Simulation summary

Q: What does transition-state theory on optB88-vdW//r²SCAN+rVV10 (no better than guessing on published processes) give for the initial uptake of diethylzinc after the inhibitor (dimethylamino)trimethylsilane (100 Pa; a layer with a one-molecule gap in each cell wherever it stays) on bare Mo(110) versus amorphous SiO2 with 4.1 OH per nm² (precursor at 10 Pa) (remark: r2SCAN+rVV10 missed its lab check on sticking probabilities; first steps on ideal surfaces, not a film's selectivity; one patch of a glass that a learned potential made; the slab has a lower form; this approach missed its lab check on selectivity; uptake on Mo(110) may be too high; uptake on SiO2 may be too high)?
A: The base-10 logarithm of the uptake rate on Mo(110) relative to SiO2 at 150 °C is 6.0 and the base-10 logarithm of the uptake rate on Mo(110) relative to SiO2 at 250 °C is 5.8.